Calculated properties

Calculations on B2Al2P3As (#156) with PET-OMat-S (machine-learned potential) yield a B0 of 100 GPa.
With HSE, we obtain for TiTaNbAl5 (#123) a B0 of 134 GPa.